Computed values

C17H20N2O (P1); r2SCAN+rVV10; energy separation ΔE to the next valence band 0.92 eV
K2SnP2 (Ibam); r2SCAN+rVV10; energy separation ΔE to the next valence band 0.29 eV
CdAl2Te2Se2 (P1); r2SCAN+rVV10; energy separation ΔE to the next valence band 0.12 eV
LiCeYS4 (Imma); r2SCAN+rVV10; energy separation ΔE to the next valence band 0.03 eV
BaSbAsO6 (P312); r2SCAN; energy separation ΔE to the next valence band 0.02 eV
Ba2O(OH)2 (C2/m); r2SCAN; energy separation ΔE to the next valence band 0.22 eV
C11H10Cl2N2O4 (P-1); r2SCAN+rVV10; energy separation ΔE to the next valence band 0.05 eV
Rb4Au2IBr (P2/m); r2SCAN+rVV10; energy separation ΔE to the next valence band 0.17 eV
BeSnSb2 (I-42d); r2SCAN+rVV10; energy separation ΔE to the next valence band 0.00 eV
Ba2PoO4 (I4/mmm); r2SCAN; energy separation ΔE to the next valence band 2.48 eV
C11H18N2O3S2 (P-1); r2SCAN+rVV10; energy separation ΔE to the next valence band 0.05 eV
YAgO2 (P6_3/mmc); r2SCAN; energy separation ΔE to the next valence band 0.00 eV
C6H2O2Cl4·3H2O (P-1); r2SCAN+rVV10; energy separation ΔE to the next valence band 0.39 eV
KAc2Cl7 (R-3m); r2SCAN+rVV10; energy separation ΔE to the next valence band 0.00 eV
CaSeO4 (P2_1/c); r2SCAN; energy separation ΔE to the next valence band 0.00 eV
SrAgAlF6 (P-31c); r2SCAN; energy separation ΔE to the next valence band 0.00 eV